First-principles data

[Stillinger-Weber (force field)] HgCdS2 in P3m1, no. 156: volume = 25 Å³/atom
[WC] InGeO3 in P-31m, no. 162: volume = 15 Å³/atom
[r2SCAN meta-GGA] GaAlS3 in Cc, no. 9: volume = 22 Å³/atom
[r²SCAN+rVV10] MgHfNi2 in Cmmm: volume = 15 Å³/atom
[PET-MAD-S 1.6 (machine-learned potential)] Pd4AuIn in C2/m, no. 12, pressurized to 12 GPa: volume = 15 Å³/atom
[r2SCAN meta-GGA] KLiPtF6 in P312: volume = 15 Å³/atom
[r2SCAN meta-GGA] NbVPd2 in P4/mmm, no. 123: volume = 15 Å³/atom
[DFT (PBEsol)] IrNiCu in I4mm, no. 107, pressurized to 7.5 GPa: volume = 12 Å³/atom
[r2SCAN meta-GGA] Pb5Se4Te in C2/m, no. 12: volume = 30 Å³/atom
[MACE-MPA-0 (machine-learned potential)] ZrNb3C4 in Cmmm, no. 65: volume = 12 Å³/atom
[vdW-DF3-opt2] Y2ScAlN4 in Pmmm, no. 47: volume = 13 Å³/atom
[SevenNet-0 (machine-learned potential)] Ta3Pd2 in I4/mmm: volume = 17 Å³/atom